Simulation summary

U2PtAl3 (P6_3/mmc) by r2SCAN → average partial charge on uranium by Bader partitioning 0.63 e, average partial charge on platinum by Bader partitioning -3.20 e, average partial charge on aluminum by Bader partitioning 0.65 e
KScGeCl6 (P-31c) by r²SCAN+rVV10 → average partial charge on potassium by Bader partitioning 0.87 e, average partial charge on scandium by Bader partitioning 2.01 e, average partial charge on germanium by Bader partitioning 1.21 e, average partial charge on chlorine by Bader partitioning -0.68 e
ScMg5 (C2/m) by r2SCAN → average partial charge on scandium by Bader partitioning 0.84 e, average partial charge on magnesium by Bader partitioning -0.17 e
ZrTiBi4 (I422) by r²SCAN+rVV10 → average partial charge on zirconium by Bader partitioning 1.14 e, average partial charge on titanium by Bader partitioning 1.03 e, average partial charge on bismuth by Bader partitioning -0.54 e
Rb2VCl4F (P4/mmm) by r²SCAN+U+rVV10 → average partial charge on rubidium by Bader partitioning 0.86 e, average partial charge on vanadium by Bader partitioning 1.91 e, average partial charge on chlorine by Bader partitioning -0.72 e, average partial charge on fluorine by Bader partitioning -0.76 e
ScVRu2 (P4/mmm) by r2SCAN → average partial charge on scandium by Bader partitioning 1.49 e, average partial charge on vanadium by Bader partitioning 1.15 e, average partial charge on ruthenium by Bader partitioning -1.32 e
Ca2PdO4 (Pbam) by r2SCAN → average partial charge on calcium by Bader partitioning 1.56 e, average partial charge on palladium by Bader partitioning 1.43 e, average partial charge on oxygen by Bader partitioning -1.14 e
Li4ReO5 (P-1) by r2SCAN → average partial charge on lithium by Bader partitioning 0.90 e, average partial charge on rhenium by Bader partitioning 2.78 e, average partial charge on oxygen by Bader partitioning -1.28 e